tetragonal LiAgZnSiSe₄ in I4̄, tetragonal | HSE06 | calculated lowest direct band-gap energy E_dir: 2.288 eV
chalcopyrite BeSiN₂ | r2SCAN | calculated band gap E_g: 4.21 eV
tetragonal Mg₄RhPd in P4/mmm, tetragonal | r2SCAN (remark: without LO-TO splitting) | highest optical phonon frequency at Γ: 329 1/cm
trigonal Cd₂SeTe in P3m1, trigonal | MACE-MPA-0 (machine-learned potential) | lowest ω_opt(Γ) (< 0 if imaginary): 23.58 1/cm
monoclinic Pb₃Sn₂HgTe₆ in C2/m, monoclinic | AM05 | calculated band gap E_g: 0.00 eV
trigonal Cd₅SnS₄Se₂ in P3̄m1, trigonal | PET-OMAD-S (machine-learned potential) | B_0: 71 GPa
MoNb3C2N2 in P4/mmm | r²SCAN-L | volume per atom: 10.9 Å3/atom
rhombohedral Ti₄ZrMo₃C₄ in R3m, rhombohedral | BEEF-vdW | volume per atom: 13.4 Å3/atom